{"formula": "OH⁻ attack on a Si(OH)₂F-OSi(OH)₃ cluster representing SiO₂ with Si–O bond rupture in aqueous medium", "case": "3 added explicit waters, c(etchant) = 1 mol/L, along the associative path", "xc": "ωB97M-V/C-PCM//B3LYP-D4", "remark": "this method missed its lab check", "Gibbs energy barrier at 25 °C (largest rise from the reactants or any minimum reached first) [kJ/mol]": 44.3, "log10 of the Eyring rate per bond in s⁻¹ (25 °C, 1 mol/L of etchant)": 5.0}
{"formula": "aqueous cleavage of the Si-O bond of Si(OSi(OH)3)(OH)2-OSi(OH)3 (a cluster model of SiO2) by acid hydrolysis with H3O⁺", "case": "3 added explicit waters, c(etchant) = 1 mol/L, along the associative path", "xc": "PBE0-D3(BJ)/SMD//B3LYP-D4", "remark": "this method missed its lab check; probably too high, as the hydronium must stay beside the bond", "Gibbs energy barrier at 25 °C (largest rise from the reactants or any minimum reached first) [kJ/mol]": 80.7, "log10 of the Eyring rate per bond in s⁻¹ (25 °C, 1 mol/L of etchant)": -1.4}
{"formula": "cleavage of the Ge–S bond by HCl in water for the GeH₂(OH)-SGeH₃ cluster model of GeS₂", "case": "reactants plus 3 explicit H2O, preformed etchant complex conc. 1 M, direct non-adduct route", "xc": "ωB97M-V/SMD//B3LYP-D4", "remark": "this method missed its lab check", "Gibbs energy barrier at 25 °C (largest rise from the reactants or any minimum reached first) [kJ/mol]": 61.3, "log10 of the Eyring rate per bond in s⁻¹ (25 °C, 1 mol/L of preassociated etchant)": 2.1}
{"formula": "OH⁻-induced Si–Si cleavage of SiH₂(OH)-SiH₃ in water (cluster model for Si)", "case": "3 added explicit waters, c(etchant) = 1 mol/L, along the associative path", "xc": "ωB97M-V/SMD//B3LYP-D4", "remark": "this method missed its lab check", "Gibbs energy barrier at 25 °C (largest rise from the reactants or any minimum reached first) [kJ/mol]": 50.0, "log10 of the Eyring rate per bond in s⁻¹ (25 °C, 1 mol/L of etchant)": 4.0, "log10 of the second-order Eyring rate constant per bond in L mol⁻¹ s⁻¹ (25 °C, dilute limit)": 5.8}
{"formula": "OH⁻ attack on a SiH₂(OH)-SnH₃ cluster representing SiGeSn with Si–Sn bond rupture in aqueous medium", "case": "3 additional explicit H₂O, etchant at 1 mol L⁻¹, alternative pathway (direct, no adduct) rather than the lowest found", "xc": "PBE0-D3(BJ)/SMD//B3LYP-D4", "remark": "this method missed its lab check", "Gibbs energy barrier at 25 °C (largest rise from the reactants or any minimum reached first) [kJ/mol]": 60.7}
{"formula": "aqueous cleavage of the Si-O bond of Si(CH2Cl)(OH)2-OSiH3 (a cluster model of a low-k film or a silane's monolayer) by H3PO4", "case": "3 added explicit waters, c(etchant) = 1 mol/L, along the associative path", "xc": "ωB97M-V/C-PCM//B3LYP-D4", "remark": "this method missed its lab check", "Gibbs energy barrier at 25 °C (largest rise from the reactants or any minimum reached first) [kJ/mol]": 82.4, "log10 of the Eyring rate per bond in s⁻¹ (25 °C, 1 mol/L of etchant)": -1.6}
{"formula": "aqueous cleavage of the Si-C bond of Si(OH)3-CH2OH (a cluster model of a low-k film, as made or after a plasma) by F⁻", "case": "3 added explicit waters, c(etchant) = 1 mol/L, along the associative path", "xc": "r²SCAN-D4/SMD//B3LYP-D4", "remark": "this method missed its lab check", "Gibbs energy barrier at 25 °C (largest rise from the reactants or any minimum reached first) [kJ/mol]": 129.1, "log10 of the Eyring rate per bond in s⁻¹ (25 °C, 1 mol/L of etchant)": -9.8}
{"formula": "the aqueous cleavage of the Si-Si bond of SiH2F-SiH3 (a cluster model of silicon) by F⁻", "case": "3 further explicit waters, etchant at 1 mol/L, an alternative to the lowest path found, associative path", "xc": "DLPNO-CCSD(T)/CBS//B3LYP-D4 plus ωB97M-V/SMD solvation", "remark": "this method missed its lab check; rough, as a constrained structure stands in for a saddle", "Gibbs energy barrier at 25 °C (largest rise from the reactants or any minimum reached first) [kJ/mol]": 68.2}
{"formula": "the aqueous cleavage of the Si-O bond of Si(OSiH3)F2-OSiH3 (a cluster model of SiO2) by HF", "case": "no further explicit waters, etchant at 1 mol/L, an alternative to the lowest path found, associative path", "xc": "ωB97M-V/C-PCM//B3LYP-D4", "remark": "this method missed its lab check", "Gibbs energy barrier at 25 °C (largest rise from the reactants or any minimum reached first) [kJ/mol]": 112.1}
{"formula": "the aqueous cleavage of the Si-O bond of Si(CH3)2(OH)-OSiH3 (a cluster model of a low-k organosilicate) by HF with H3O⁺", "case": "3 further explicit waters, etchant at 1 mol/L, its parts already together, direct path with no adduct", "xc": "r²SCAN-D4/SMD//B3LYP-D4", "remark": "this method missed its lab check", "Gibbs energy barrier at 25 °C (largest rise from the reactants or any minimum reached first) [kJ/mol]": 79.8, "log10 of the Eyring rate per bond in s⁻¹ (25 °C, 1 mol/L of preassociated etchant)": -1.2}
{"formula": "Si–H bond-breaking reaction of Si(OH)₂F-H with water in the aqueous phase", "case": "associative pathway in pure water, 3 extra explicit H2O", "xc": "r²SCAN-D4/SMD//B3LYP-D4", "remark": "this method missed its lab check", "Gibbs energy barrier at 25 °C (largest rise from the reactants or any minimum reached first) [kJ/mol]": 61.2, "log10 of the Eyring rate per bond in s⁻¹ (25 °C, in pure water)": 2.1}
{"formula": "F⁻ attack on a Si(OH)₃-OSi(OH)₃ cluster representing SiO₂ with Si–O bond rupture in aqueous medium", "case": "2 added explicit waters, c(etchant) = 1 mol/L, along the associative path", "xc": "ωB97M-V/C-PCM//B3LYP-D4", "remark": "this method missed its lab check", "Gibbs energy barrier at 25 °C (largest rise from the reactants or any minimum reached first) [kJ/mol]": 56.2, "log10 of the Eyring rate per bond in s⁻¹ (25 °C, 1 mol/L of etchant)": 3.0}